Simulation summary

the reaction MoCp(CO)2(NO)* + O* → Mo(CO)2(NO)* + cyclo[CH(O)CHCHCHCH]* on Mo(111) was studied in harmonic transition-state theory on rev-vdW-DF2 (remark: this method missed its lab check on barriers; an adsorbate's ring lies on the surface, and has nearly left its metal; the path's real top is probably higher; only an estimate, as no saddle converged), where its log10 of the forward rate constant in s⁻¹ (200 °C, per site at unit coverages) equals -11.7, its log10 of the forward rate constant in s⁻¹ (300 °C, per site at unit coverages) equals -7.6 and its log10 of the forward rate constant in s⁻¹ (400 °C, per site at unit coverages) equals -4.7.
the surface reaction HCOOH_ads → COOH_ads + H_ads on Ir(111) with 7.8 × 10¹⁴ cm⁻² of preadsorbed CO (1.03 nm² cell) was studied in harmonic transition-state theory on rev-vdW-DF2 (remark: this method missed its lab check on clean surfaces' barriers; the layer rearranges into a higher form than its reference, and a lower one may exist; the saddle is mainly another motion than the bond's breaking), where its log10 of the forward rate constant in s⁻¹ (200 °C) equals 5.1, its log10 of the forward rate constant in s⁻¹ (300 °C) equals 6.4, its log10 of the forward rate constant in s⁻¹ (400 °C) equals 7.3 and its log10 of the backward rate constant in s⁻¹ (300 °C, per site at unit coverages) equals 3.7.
Within harmonic transition-state theory on optB88-vdW//rev-vdW-DF2, the reaction Ru(tmm)(CO)3* → Ru(CH2C(CH)CH2)(CO)3* + H* on Al-terminated RuAl(100) precovered with 6.2 CH3 per nm² (1.61 nm² cell, tmm: trimethylenemethane) (remark: the same calculation in rev-vdW-DF2 missed its lab check on clean surfaces' barriers; the barrier may be too high, as the path starts above the reactants' lowest state; the barrier may be too low, as DFT didn't follow the whole path; may be too fast, as any rise to the separated fragments isn't counted) is found to have a log10 of the forward rate constant in s⁻¹ (200 °C) of -4.0, a log10 of the forward rate constant in s⁻¹ (300 °C) of -1.0, a log10 of the forward rate constant in s⁻¹ (400 °C) of 1.2 and a log10 of the reaction probability per collision from the gas (300 °C, if the layer doesn't block it) of -12.0.
the reaction H2* → 2 H* on Si-terminated tetragonal WSi2(112) precovered with 4.8 CH per nm² (1.24 nm² cell) was studied in harmonic transition-state theory on rev-vdW-DF2 (remark: this method missed its lab check on clean surfaces' barriers; the surface itself rearranges), where its log10 of the forward rate constant in s⁻¹ (200 °C) equals 3.9, its log10 of the forward rate constant in s⁻¹ (300 °C) equals 4.9, its log10 of the forward rate constant in s⁻¹ (400 °C) equals 5.6, its log10 of the backward rate constant in s⁻¹ (300 °C, per site at unit coverages) equals -3.5 and its log10 of the reaction probability per collision from the gas (300 °C, if the layer doesn't block it) equals -6.6.
Within harmonic transition-state theory on optB88-vdW//rev-vdW-DF2, ligand elimination from Al(N(CH₃)₂)3* to Al(N(CH₃)₂)2* + N(CH₃)₂* on the CO-covered (8.5 per nm²) Al/Ni-terminated (110) face of NiAl (1.64 nm² cell) (remark: the same calculation in rev-vdW-DF2 missed its lab check on clean surfaces' barriers; the surface itself rearranges; may be too fast, as any rise to the separated fragments isn't counted) is found to have a log10 of the forward rate constant in s⁻¹ (200 °C) of 1.8, a log10 of the forward rate constant in s⁻¹ (300 °C) of 3.2 and a log10 of the forward rate constant in s⁻¹ (400 °C) of 4.2.
Within harmonic transition-state theory on optB88-vdW//rev-vdW-DF2, scission of surface-bound HCOOH into surface-bound HCO and OH on Ru(0001) predosed with Cl to 5.9 atoms/nm² (1.02 nm² cell) (remark: the same calculation in rev-vdW-DF2 missed its lab check on clean surfaces' barriers; the barrier may be too high, as the path starts above the reactants' lowest state) is found to have a log10 of the forward rate constant in s⁻¹ (200 °C) of 3.2, a log10 of the forward rate constant in s⁻¹ (300 °C) of 4.7, a log10 of the forward rate constant in s⁻¹ (400 °C) of 5.8 and a log10 of the backward rate constant in s⁻¹ (300 °C, per site at unit coverages) of 5.7.
Within harmonic transition-state theory on optB88-vdW//rev-vdW-DF2, the reaction Al(CH3)Cl2* → AlCl2* + CH3* on Al-terminated D023-ZrAl3(110) (remark: the same calculation in rev-vdW-DF2 missed its lab check on barriers) is found to have a log10 of the forward rate constant in s⁻¹ (200 °C) of 8.7, a log10 of the forward rate constant in s⁻¹ (300 °C) of 9.3, a log10 of the forward rate constant in s⁻¹ (400 °C) of 9.7, a log10 of the backward rate constant in s⁻¹ (300 °C, per site at unit coverages) of 11.6 and a log10 of the reaction probability per collision from the gas (300 °C) of 0.0.
Within harmonic transition-state theory on optB88-vdW//rev-vdW-DF2, the reaction HCOOH* → HCO* + OH* on Rh(111) precovered with 1.9 (Cp) per nm² (1.57 nm² cell) (remark: the same calculation in rev-vdW-DF2 missed its lab check on clean surfaces' barriers; an adsorbed state may be short-lived) is found to have a log10 of the forward rate constant in s⁻¹ (200 °C) of 8.9, a log10 of the forward rate constant in s⁻¹ (300 °C) of 9.5 and a log10 of the forward rate constant in s⁻¹ (400 °C) of 9.8.
Within harmonic transition-state theory on r2SCAN+rVV10//rev-vdW-DF2, the reaction Ti(CH3)2Cp2* → Ti(CH3)Cp2* + CH3* on Si-terminated C54-TiSi2(111) precovered with 7.7 CH3 per nm² (1.82 nm² cell) (remark: the same calculation in rev-vdW-DF2 missed its lab check on clean surfaces' barriers; the surface itself rearranges; may be too fast, as any rise to the separated fragments isn't counted) is found to have a log10 of the forward rate constant in s⁻¹ (200 °C) of -0.2, a log10 of the forward rate constant in s⁻¹ (300 °C) of 1.9, a log10 of the forward rate constant in s⁻¹ (400 °C) of 3.4 and a log10 of the reaction probability per collision from the gas (300 °C, if the layer doesn't block it) of -10.4.
the reaction Ni(CH2CHCH2)(Cp)* → Ni(Cp)* + CH2CHCH2* on Ni-terminated δ-Ni2Si(100) (axes b < a < c) precovered with 2.9 N(CH3)2 per nm² (1.05 nm² cell) was studied in harmonic transition-state theory on optB88-vdW//rev-vdW-DF2 (remark: the same calculation in rev-vdW-DF2 missed its lab check on clean surfaces' barriers; the layer rearranges into a higher form than its reference, and a lower one may exist; an adsorbate's ring lies on the surface, and has nearly left its metal; the surface itself rearranges; may be too fast, as any rise to the separated fragments isn't counted), where its log10 of the forward rate constant in s⁻¹ (200 °C) equals 7.7, its log10 of the forward rate constant in s⁻¹ (300 °C) equals 8.8 and its log10 of the forward rate constant in s⁻¹ (400 °C) equals 9.5.
the reaction Cu(hfac)(cod)* → Cu(cod)* + hfac* on Al-terminated θ-CuAl2(001) precovered with 13.7 H per nm² (1.83 nm² cell, cod: 1,5-cyclooctadiene, hfac: hexafluoroacetylacetonate) was studied in harmonic transition-state theory on r2SCAN+rVV10//rev-vdW-DF2 (remark: the same calculation in rev-vdW-DF2 missed its lab check on clean surfaces' barriers; the surface itself rearranges; the layer rearranges into a higher form than its reference, and a lower one may exist; an adsorbed state may be short-lived; it may split as it lands; the barrier may be too high, as the path starts above the reactants' lowest state; the saddle has no imaginary mode on a rigid slab; may include a further rebuilding of the surface; may be too fast, as any rise to the separated fragments isn't counted), where its log10 of the forward rate constant in s⁻¹ (200 °C) equals 4.1, its log10 of the forward rate constant in s⁻¹ (300 °C) equals 5.5 and its log10 of the forward rate constant in s⁻¹ (400 °C) equals 6.5.
Within harmonic transition-state theory on rev-vdW-DF2, the reaction Hf(HN(CH3)2)(N(CH3)2)3(NH)* → Hf(N(CH3)2)3(NH)* + HN(CH3)2* on Hf/N-terminated HfN(100) (remark: this method missed its lab check on barriers; no saddle was found on the path) is found to have a log10 of the forward rate constant in s⁻¹ (200 °C) of 7.2, a log10 of the forward rate constant in s⁻¹ (300 °C) of 8.4, a log10 of the forward rate constant in s⁻¹ (400 °C) of 9.2 and a log10 of the backward rate constant in s⁻¹ (300 °C, per site at unit coverages) of 2.0.
Within harmonic transition-state theory on r2SCAN+rVV10//rev-vdW-DF2, the surface step Cu(CF₃C(O)CC(CF₃)O)* → Cu* + CF₃C(O)CC(CF₃)O* on the Al/Cu-terminated η2-CuAl(001) surface (axes b < c < a) (remark: the same calculation in rev-vdW-DF2 missed its lab check on barriers; an earlier saddle may be higher) is found to have a log10 of the forward rate constant in s⁻¹ (200 °C) of 10.0, a log10 of the forward rate constant in s⁻¹ (300 °C) of 10.4, a log10 of the forward rate constant in s⁻¹ (400 °C) of 10.7 and a log10 of the backward rate constant in s⁻¹ (300 °C, per site at unit coverages) of 9.9.
the reaction PtCl2(CO)2* + Si* → PtCl(CO)2* + SiCl* on Si-terminated PtSi(011) (axes b < a < c) precovered with 15.8 Si per nm² (1.58 nm² cell) was studied in harmonic transition-state theory on r2SCAN+rVV10//rev-vdW-DF2 (remark: the same calculation in rev-vdW-DF2 missed its lab check on clean surfaces' barriers; the surface itself rearranges; an adsorbed state may be short-lived; the search may have missed a lower arrangement of the layer; a lower path, on which other bonds change too, may exist; the barrier may be too low, as DFT didn't follow the whole path; DFT didn't follow the whole path; may be too fast, as any rise to the separated fragments isn't counted; further bonds break past the saddle), where its log10 of the forward rate constant in s⁻¹ (200 °C, per site at unit coverages) equals 0.8, its log10 of the forward rate constant in s⁻¹ (300 °C, per site at unit coverages) equals 3.0 and its log10 of the forward rate constant in s⁻¹ (400 °C, per site at unit coverages) equals 4.5.
Within harmonic transition-state theory on RPBE//rev-vdW-DF2, the surface reaction SiClI_ads → SiCl_ads + I_ads on Ti₅Si₃(0001), Si/Ti termination (remark: the program warned about an electronic state; further bonds break past the saddle) is found to have a log10 of the forward rate constant in s⁻¹ (200 °C) of 1.6, a log10 of the forward rate constant in s⁻¹ (300 °C) of 3.5, a log10 of the forward rate constant in s⁻¹ (400 °C) of 4.9 and a log10 of the backward rate constant in s⁻¹ (300 °C, per site at unit coverages) of -3.0.
the reaction Si2H6* → 2 SiH3* on Ru/Si-terminated CsCl-type RuSi(110) precovered with 3.1 PF3 per nm² (0.97 nm² cell) was studied in harmonic transition-state theory on RPBE//rev-vdW-DF2 (remark: an adsorbate has partly split; it may split as it lands; the barrier may be too low, as DFT didn't follow the whole path), where its log10 of the forward rate constant in s⁻¹ (200 °C) equals 3.1, its log10 of the forward rate constant in s⁻¹ (300 °C) equals 4.8 and its log10 of the forward rate constant in s⁻¹ (400 °C) equals 5.9.
the reaction Si2Cl6* → 2 SiCl3* on Si-terminated Mo3Si(110) precovered with 8.9 Si per nm² (1.35 nm² cell) was studied in harmonic transition-state theory on rev-vdW-DF2 (remark: this method missed its lab check on clean surfaces' barriers; the path may rise further; only an estimate, as no saddle converged; may be too fast, as any rise to the separated fragments isn't counted), where its log10 of the forward rate constant in s⁻¹ (200 °C) equals 4.7, its log10 of the forward rate constant in s⁻¹ (300 °C) equals 6.0, its log10 of the forward rate constant in s⁻¹ (400 °C) equals 6.9 and its log10 of the reaction probability per collision from the gas (300 °C) equals -6.2.
Within harmonic transition-state theory on optB88-vdW//rev-vdW-DF2, the reaction Ni(CH2CHCH2)(Cp)* → Ni(CH2CHCH2)* + (Cp)* on Si-terminated NiSi2(111) precovered with 2.6 N(CH3)2 per nm² (1.15 nm² cell) (remark: the same calculation in rev-vdW-DF2 missed its lab check on clean surfaces' barriers; may be too fast, as any rise to the separated fragments isn't counted) is found to have a log10 of the forward rate constant in s⁻¹ (200 °C) of 7.4, a log10 of the forward rate constant in s⁻¹ (300 °C) of 8.4, a log10 of the forward rate constant in s⁻¹ (400 °C) of 9.1 and a log10 of the reaction probability per collision from the gas (300 °C, if the layer doesn't block it) of 0.0.
Within harmonic transition-state theory on RPBE//rev-vdW-DF2, the reaction Al(dmap)(CH3)2* → Al(dmap)(CH3)* + CH3* on Al-terminated Ni2Al3(10-11) (dmap: 1-dimethylamino-2-propoxide) (remark: the saddle has no imaginary mode on a rigid slab) is found to have a log10 of the forward rate constant in s⁻¹ (200 °C) of 6.7, a log10 of the forward rate constant in s⁻¹ (300 °C) of 7.6, a log10 of the forward rate constant in s⁻¹ (400 °C) of 8.2, a log10 of the backward rate constant in s⁻¹ (300 °C, per site at unit coverages) of -0.1 and a log10 of the reaction probability per collision from the gas (300 °C) of -9.0.
the reaction Sc(Me-amd)Cp2* → Sc(cyclo[CCHCHCHCH])(Me-amd)(Cp)* + H* on Al/Sc-terminated Al3Sc(111) precovered with 2.0 Me-amd per nm² (2.03 nm² cell, Me-amd: N,N'-dimethylacetamidinate) was studied in harmonic transition-state theory on r2SCAN+rVV10//rev-vdW-DF2 (remark: the same calculation in rev-vdW-DF2 missed its lab check on clean surfaces' barriers; may be too fast, as any rise to the separated fragments isn't counted), where its log10 of the forward rate constant in s⁻¹ (200 °C) equals -1.8, its log10 of the forward rate constant in s⁻¹ (300 °C) equals 0.6, its log10 of the forward rate constant in s⁻¹ (400 °C) equals 2.3 and its log10 of the reaction probability per collision from the gas (300 °C, if the layer doesn't block it) equals -10.6.
Within harmonic transition-state theory on rev-vdW-DF2, the reaction Co(tmeda)Cl2* → Co(tmeda)Cl* + Cl* on Si-terminated CoSi2(111) precovered with 5.4 CH3 per nm² (1.49 nm² cell, tmeda: tetramethylethylenediamine) (remark: this method missed its lab check on clean surfaces' barriers; the surface itself rearranges; the barrier may be too low, as DFT didn't follow the whole path; may be too fast, as any rise to the separated fragments isn't counted) is found to have a log10 of the forward rate constant in s⁻¹ (200 °C) of 12.1, a log10 of the forward rate constant in s⁻¹ (300 °C) of 12.2 and a log10 of the forward rate constant in s⁻¹ (400 °C) of 12.2.
Within harmonic transition-state theory on RPBE//rev-vdW-DF2, the dissociation of MoF₆* into MoF₅* and F* on the Si-terminated (112) surface of tetragonal MoSi₂ precovered with 7.3 F atoms/nm² (1.24 nm² cell) (remark: the surface itself rearranges; the layer rearranges into a higher form than its reference, and a lower one may exist; may include a further rebuilding of the surface; the saddle is mainly another motion than the bond's breaking; may be too fast, as any rise to the separated fragments isn't counted) is found to have a log10 of the forward rate constant in s⁻¹ (200 °C) of 5.5, a log10 of the forward rate constant in s⁻¹ (300 °C) of 6.7 and a log10 of the forward rate constant in s⁻¹ (400 °C) of 7.6.
Within harmonic transition-state theory on r2SCAN+rVV10//rev-vdW-DF2, the reaction Ni(iPr-dad)2* → Ni(iPr-dad)* + iPr-dad* on Ni/Si-terminated NiSi(111) precovered with 7.8 Ni per nm² (1.54 nm² cell, iPr-dad: 1,4-diisopropyl-1,4-diazabutadiene) (remark: the same calculation in rev-vdW-DF2 missed its lab check on clean surfaces' barriers; DFT didn't follow the whole path; may be too fast, as any rise to the separated fragments isn't counted) is found to have a log10 of the forward rate constant in s⁻¹ (200 °C) of 1.8, a log10 of the forward rate constant in s⁻¹ (300 °C) of 4.0, a log10 of the forward rate constant in s⁻¹ (400 °C) of 5.5 and a log10 of the reaction probability per collision from the gas (300 °C) of 0.0.
the reaction cyclo[CH2CH2CH2CH2CH2CH2CH2CH2]* → cyclo[CH2CH2CH2CH2CH2CH2CH2CH]* + H* on Pt(111) was studied in harmonic transition-state theory on optB88-vdW//rev-vdW-DF2 (remark: the same calculation in rev-vdW-DF2 missed its lab check on barriers), where its log10 of the forward rate constant in s⁻¹ (200 °C) equals 4.9, its log10 of the forward rate constant in s⁻¹ (300 °C) equals 6.3, its log10 of the forward rate constant in s⁻¹ (400 °C) equals 7.2, its log10 of the backward rate constant in s⁻¹ (300 °C, per site at unit coverages) equals 6.3 and its log10 of the reaction probability per collision from the gas (300 °C) equals -1.7.